DFT-HSE06 predicts that CuAl<sub>2</sub>PN<sub>4</sub> [No. 121] has a calculated VBM–CBM gap of 3.0 eV.
DFT-HSE06 predicts that Cr<sub>3</sub>Se<sub>4</sub> [No. 148] has a calculated VBM–CBM gap of 1.4 eV.
r2SCAN+U+rVV10 predicts that AgVNO<sub>5</sub> [No. 5] (spin-restricted) has a calculated VBM–CBM gap of 0.6 eV.
DFT-HSE06 predicts that NaLa2RuO6 [P21/c] has a calculated VBM–CBM gap of 2.7 eV.
r2SCAN+U predicts that Fe3ScRh2O9 [P63/mcm] has a calculated VBM–CBM gap of 0.7 eV.
r2SCAN+rVV10 predicts that GaCrMoTe<sub>4</sub> [No. 160] (remark: without spin-orbit coupling) has a calculated VBM–CBM gap of 0.1 eV.
DFT-r2SCAN predicts that Sc<sub>2</sub>GaN<sub>3</sub> [No. 62] has a calculated VBM–CBM gap of 1.5 eV.
DFT-r2SCAN predicts that AlB<sub>3</sub>O<sub>6</sub> [No. 15] has a calculated VBM–CBM gap of 7.7 eV.
DFT-r2SCAN predicts that YScF6 [Pmn21] has a calculated VBM–CBM gap of 6.6 eV.
r2SCAN+rVV10 predicts that Mn<sub>3</sub>ZrS<sub>5</sub> [No. 8] has a calculated VBM–CBM gap of 0.6 eV.
DFT-r2SCAN gives CuGe<sub>2</sub>O<sub>5</sub> [No. 58] a calculated VBM–CBM gap of 1.1 eV.
DFT-r2SCAN predicts that alpha-BiFeO<sub>3</sub> has a calculated VBM–CBM gap of 1.9 eV.
r2SCAN+D4 predicts that Bi2PoTe2 [R-3m] (remark: without spin-orbit coupling) has a calculated VBM–CBM gap of 0.4 eV.
r2SCAN+rVV10 gives ZrSn2O4 [I4/mmm] a calculated VBM–CBM gap of 1.1 eV.
DFT-HSE06 gives GaRuO4 [I41md] a calculated VBM–CBM gap of 1.5 eV.
DFT-HSE06 predicts that La<sub>6</sub>Gd<sub>2</sub>O<sub>11</sub> [No. 186] has a calculated VBM–CBM gap of 1.2 eV.
r2SCAN+U predicts that La<sub>3</sub>ScO<sub>6</sub> [No. 36] (spin-restricted) has a calculated VBM–CBM gap of 4.4 eV.
DFT-r2SCAN predicts that Ag<sub>3</sub>InHfO<sub>5</sub> [No. 99] has a calculated VBM–CBM gap of 0.0 eV.
DFT-HSE06 gives B<sub>12</sub>OS [No. 160] a calculated VBM–CBM gap of 3.3 eV.
DFT-r2SCAN gives Mn2GaSb [P4/nmm] a calculated VBM–CBM gap of 0.0 eV.
DFT-HSE06 predicts that BiRhO<sub>4</sub> [No. 109] has a calculated VBM–CBM gap of 0.4 eV.
DFT-r2SCAN gives SrInAlO4 [P4122] a calculated VBM–CBM gap of 2.7 eV.
DFT-r2SCAN predicts that FeIr3 [I4/mmm] has a calculated VBM–CBM gap of 0.0 eV.
DFT-r2SCAN gives RbNaCoMnSe<sub>3</sub> [No. 12] a calculated VBM–CBM gap of 1.0 eV.